* NbTaBa3O8 (R3m, rhombohedral): r2SCAN+D3(BJ)-ATM (remark: doubtful: the cell and its end members may not have kept one structure) mixing energy relative to Ba3Nb2O8 and Ba3Ta2O8 in the R-3m structure 0.060 meV/atom